{"compound": "product complex of the gas-phase protolysis Pt(CH3)3Cp + CH3OH → Pt(CH3O)(CH3)3 + CpH", "system": "singlet", "method": "ωB97X-D3(BJ)", "H-C distance (bond that the reaction forms) [Å]": 1.11, "H-C Mayer bond order (bond that the reaction forms)": 0.91}